amorphous Zn42Sn27W18Si13 oxide was studied in DFT-r2SCAN (remark: a learned potential made the glass), where its ε_s equals 11.4.
Within DFT-r2SCAN, a-Zn0.39In0.37Sn0.24O1.425 (remark: a learned potential made the glass) is found to have an ε_s of 15.0.
Within DFT-r2SCAN, a-La0.72Hf0.23Zr0.05OxNy (N/(N+O) = 0.23) (remark: a learned potential made the glass) is found to have an ε_s of 24.9.
a-Si0.37P0.27B0.21Al0.15O1.955 was studied in DFT-r2SCAN (remark: a learned potential made the glass), where its ε_s equals 4.30.
a-Ge10S25Sb28Te37 was studied in DFT-r2SCAN (remark: a learned potential made the glass), where its ε_s equals 29.8.
a-Zr0.56Hf0.44O2 was studied in DFT-r2SCAN (remark: a learned potential made the glass), where its ε_s equals 21.9.
Within DFT-r2SCAN, a-In0.73Si0.12Ge0.1Hf0.05O1.635 (remark: a learned potential made the glass) is found to have an ε_s of 14.0.
amorphous Al59Hf33Ta8 oxide was studied in DFT-r2SCAN (remark: a learned potential made the glass), where its ε_s equals 12.4.
amorphous Al60Hf40 oxide was studied in DFT-r2SCAN (remark: a learned potential made the glass), where its ε_s equals 12.9.
Within DFT-r2SCAN, a-Ge19Se37Te44 (remark: a learned potential made the glass) is found to have an ε_s of 15.9.
a-Ge45S26Se29 was studied in DFT-r2SCAN (remark: a learned potential made the glass), where its ε_s equals 15.3.
Within DFT-r2SCAN, a-B0.47Al0.33Si0.2OxNy (N/(N+O) = 0.45) (remark: a learned potential made the glass) is found to have an ε_s of 6.35.